r2SCAN+rVV10 run on clean SrO-terminated tetragonal SrTiO3(001) surface after substitution of 5.0 O nm⁻² by 2 Br each, 1.21 nm² slab cell (remark: a rebuilt layer, which a real surface needn't reach; from a provisional projection) finished: mean Br-Ti ICOHP (added Br bonded to 3 Sr and 1 Ti, with at least one of those over 0.6 Å above it) = -1.38 eV, mean Br-Ti bond order ICOBI (added Br bonded to 3 Sr and 1 Ti, with at least one of those over 0.6 Å above it) = 0.22, mean Br-Sr ICOHP (added Br bonded to 3 Sr and 1 Ti, with at least one of those over 0.6 Å above it) = -0.85 eV, mean Br-Sr bond order ICOBI (added Br bonded to 3 Sr and 1 Ti, with at least one of those over 0.6 Å above it) = 0.12